First-principles data

We ran transition-state theory on r²SCAN+rVV10 (no better than guessing on published processes) on the initial uptake of Mo(C6H6)2 after the inhibitor (dimethylamino)trimethylsilane (100 Pa; a layer with a one-molecule gap in each cell wherever it stays) on bare Mo(110) versus amorphous Si3N4 with 4.3 NH2 and 4.3 NH per nm² (precursor at 10 Pa) (remark: this method missed its lab check on sticking probabilities; first steps on ideal surfaces, not a film's selectivity; one patch of a glass that a learned potential made; the limits are for a further step that takes 1 s or no time; the slab has a lower form; this approach missed its lab check on selectivity; uptake on Mo(110) may be too high; uptake on Si3N4 may be too low) and found that its lower limit of log10 of the uptake rate on Mo(110) over that on Si3N4 (150 °C) is 16.8, its lower limit of log10 of the uptake rate on Mo(110) over that on Si3N4 (250 °C) is 14.5, its lower limit of log10 of the uptake rate on Mo(110) over that on Si3N4 (350 °C) is 13.0, its upper limit of log10 of the uptake rate on Mo(110) over that on Si3N4 (150 °C) is 20.4, its upper limit of log10 of the uptake rate on Mo(110) over that on Si3N4 (250 °C) is 17.4 and its upper limit of log10 of the uptake rate on Mo(110) over that on Si3N4 (350 °C) is 15.2.